| Crystal | Symmetry | Theory | Bulk resistivity at room temperature [μΩ cm] |
|---|---|---|---|
| K2H | No. 164 | DFT (r2SCAN) | 12.0 |